Formula  Space group  System  Theory  Remark  Result
amorphous Ga-Zn mixed oxide with a molar Ga-to-Zn ratio of 1:2  -  Ga atom (neighbours O at 1.89, 1.96, 1.98 and 2.08 Å; H at 1.63 Å; nearest metal Ga at 2.96 Å; 1.63 Å from the defect) at an O vacancy with one H 3.9 Å away (charge -1; as H on metal; the missing O was bonded to 1 Ga and 3 Zn; the metals nearest to the vacant site are Zn at 1.5 Å, Zn at 1.6 Å, Zn at 1.8 Å, Zn at 2.0 Å and Zn at 3.3 Å)  HSE06 on r2SCAN geometries  such values missed their lab check; a learned potential made the glass; metals trap two of the electrons, and in HSE06 such forms are almost never as stable as charge +1  ⁷¹Ga quadrupole coupling C_Q (eQV_zz/h) -26.1 MHz; quadrupole asymmetry parameter η 0.62
third intermediate in the aqueous cleavage of the Si-O bond of Si-OH at a corner of the cage Si4O6, whose other corners bear H (a cluster model of SiO2) by water  -  3 further explicit waters, in pure water, associative path; at this point: adduct  ωB97M-V/SMD//B3LYP-D4  -  Si(central)–O(leaving) Wiberg index 0.42; q_IAO(central Si) 1.87 e; intrinsic atomic orbital (IAO) charge of the departing oxygen -0.71 e
gallium arsenide  -  defect pair of an oxygen dopant on an arsenic site and a silicon dopant on an arsenic site, charge state -1, total spin 1/2, approximate point group C1  HSE06  this charge is never the stable one  spin population summed over all As atoms 0.30 electrons; spin population summed over all Ga atoms 0.61 electrons; spin population summed over all O atoms 0.08 electrons; spin population summed over all Si atoms 0.01 electrons
In2O3(111) (bixbyite, clean surface)  -  surface In atom (bonded to 5 O, and to Br of the adsorbate; 0.9 Å below the adsorbate-free surface's top heavy atom; one of 2 alike) beside reacted HBr (split into Br (on In) and H (on O)), surface concentration Γ = 0.56 nm⁻²  r2SCAN on r2SCAN+rVV10 geometries  other products may be lower  initial-state Bader charge of In (no core hole) 1.89 e; net Bader charge of the core-ionized indium atom, core-hole charge included 2.30 e; initial-state In 3d5/2 CLS range over like atoms (max − min) 0.08 eV
6-cation-layer (100) free-standing slab of ZnO in the body-centred tetragonal (P42/mnm) phase  -  indices based on a 5.5 × 5.5 × 3.3 Å unit cell, 2×1 supercell, coverage of 2 H2O per 36 Å² on each side  r2SCAN+rVV10  not checked against measurements  mean surface M–(μ_3-OH) distance 2.06 angstrom; average Bader charge of surface OH bonded to 3 cations -0.65 e; average metal–H2O bond length of surface μ_1-H2O 2.08 angstrom; average q_Bader of surface H2O bound to 1 cation 0.01 e
silicon  -  defect pair of indium at a substitutional site and nickel in an interstitial position, charge 0, spin 1/2, about Cs symmetry, nucleus: Si with 3 Si at 2.33 to 2.35 Å, 1 Ni at 2.35 Å and 1 In at 2.68 Å, 2.35 Å from the atom with the most spin, mean of 2 alike  HSE06  -  atomic spin population (Voronoi partitioning) 0.086 electrons; net s-electron spin within the atom's projector augmented-wave sphere 0.001 electrons; spin-up minus spin-down p occupation in the atom's PAW sphere 0.031 electrons
adsorbed H atom on the Al-terminated RuAl(100) surface precovered with 3.7 N(CH3)2/nm²  -  in-plane cell area 1.07 nm²  RPBE//rev-vdW-DF2  the same calculation in rev-vdW-DF2 missed its lab check on clean surfaces; the layer has a lower arrangement that the search missed  formation energy E_f with respect to gaseous H2 -0.06 eV; E_ads − E_ads(clean surface), positive if weaker 0.10 eV
monoclinic (P21/c) Hf0.5Zr0.5O2 with Sr on 6.25% of the cation sites and compensating vacancies on 3.12% of the O sites  -  clamped to the polar phase's (001) plane at -2% biaxial strain, in its own lowest orientation, one quasi-random Hf15Zr15Sr2O62 cell  r2SCAN+rVV10  -  Bader charge of Zr (average) 2.67 e
VSi2  P6222  C trapped at a vacancy of Si  r2SCAN+rVV10 on rescaled r2SCAN geometries  not checked against measurements  common logarithm of the vacancy content per matrix atom that puts half of the C in C–vacancy complexes at 100 °C -26.6; common logarithm of the vacancy content per matrix atom that puts half of the C in C–vacancy complexes at 400 °C -15.5; common logarithm of the vacancy content per matrix atom that puts half of the C in C–vacancy complexes at 800 °C -10.3
ZrO2  Pca21  interstitial Si, with the pure elements as reservoirs  HSE06  a lower state may be missing; not checked against measurements  E_form (EF at midgap) 0.14 eV
amorphous In-Ga mixed oxide with a molar In-to-Ga ratio of 2:1  -  O atom (bonded to 3 In and 1 Ga; 3.99 Å from the defect) at an O vacancy (charge 0; the missing O was bonded to 4 In; nearest metals In at 1.8 Å, In at 1.9 Å, In at 2.4 Å, In at 2.5 Å and Ga at 3.5 Å)  HSE06 on r2SCAN geometries  such values missed their lab check; a learned potential made the glass  ¹⁷O QCC (C_Q) -3.10 MHz
SnO2 (amorphous)  -  reaction Sn-O + CH3OH → Sn-OCH3 + H-O of one molecule with one Sn-O bond, state: pre-reaction complex, site: one bond selected for low TS energy, length: 1.92 Å, attacked Sn neighbours: 6 O, leaving O neighbours: 2 Sn, bond angle at leaving O: 140°  r2SCAN+rVV10  a learned potential made the glass; other bonds change too  d(Sn–O) between the attacked and leaving atoms 1.93 angstrom; r(Sn_attacked–O_molecule) 4.15 angstrom; O–H distance (O from the molecule, H the transferred atom) 1.12 angstrom; distance between the leaving O and the transferred H 3.90 angstrom
α-cristobalite SiO2(101) with 4.9 F per nm² and adsorbed XeF2  -  molecular adsorption, coverage 0.61 nm⁻²  ωB97M-V//r2SCAN+rVV10  not checked against measurements  Ead (negative values indicate attraction to the surface) -0.37 eV
amorphous Al2O3 film on bixbyite-phase In2O3(001)  -  added Mg atom (bonded to 5 O at 2.10 to 2.22 Å and 1 H at 2.14 Å; 3.7 Å into the bixbyite In2O3 from the interface) at Mg on In's site with added H (charge 0; 3.8 Å into the bixbyite In2O3 from the interface) in a stack  HSE06  one small model of the interface  ground-state Mg partial charge from intrinsic atomic orbitals 1.67 e
bond-breaking step that turns adsorbed CH3C into adsorbed CH2C plus hydrogen adatom on Si/Ti-terminated Ti5Si3(0001)  -  -  harmonic transition-state theory on optB88-vdW//rev-vdW-DF2  the same calculation in rev-vdW-DF2 missed its lab check on barriers; the program warned about an electronic state; an adsorbed atom has sunk below the surface; the barrier may be too low, as DFT didn't follow the whole path  300 °C reverse rate constant per site at unit coverages, log10(k/s⁻¹) -1.2
TiAlN2  I41/amd  V_N–Cl complex  PBEsol on rescaled r2SCAN geometries  not checked against measurements; the small cell strains the interstitial, raising its energy  log₁₀(N_vac/N_host) for a trapped Cl fraction of 0.5 at T = 100 °C -81.4; log₁₀(N_vac/N_host) for a trapped Cl fraction of 0.5 at T = 400 °C -44.9; log₁₀(N_vac/N_host) for a trapped Cl fraction of 0.5 at T = 800 °C -28.0